Simulation summary

At the HISS level, a 2D sheet of CaO4Cl2 [Ccce] (1 monolayer) shows an E_vac − E_CBM of 0.65 eV.
According to DFT (r2SCAN), VMnCo2 [Fm-3m] has a calculated bandgap of 0.00 eV.
According to PET-OMat-S+D3(BJ) (machine-learned potential), a tin-for-lead substitution (Sn_Pb) in MgPbBr4 [P2/m] (substituted fraction x = 1/4) has an energy of substitution of 0.35 eV.
According to hybrid DFT (HSE06), the (110) surface of Nb8Ni [I4/mmm] (6.8 Å film) has a calculated bandgap of 0.00 eV.
At the PET-OMAD-S (machine-learned potential) level, a neutral iridium-on-germanium antisite (Ir_Ge) in CaIr2SiGe [P4/nmm] (30 atoms per supercell, pure elements as reference) shows a formation energy E_f of 1.33 eV.
At the DFT (PBEsol) level, Li substituting for Au in TmNi4Au [F-43m] (1 in 4) shows an a-axis length of 6.835 Å, an average bond length at the dopant site (16 nearest neighbors) of 2.866 Å and a lattice volume change on a per-atom basis of -0.396 %.
At the r²SCAN+SOC level, Mg10NiRh7Bi2 [I4/mmm] (close pair) shows a N(E) within ~0.4 eV of E_F of 0.451 states/eV per atom.
At the r²SCAN+SOC level, β-CsBiS2(001) (10.8 Å thick layer) (remark: doubtful: it includes the strain energy of another functional's geometry) shows a surface formation energy of 0.22 J/m².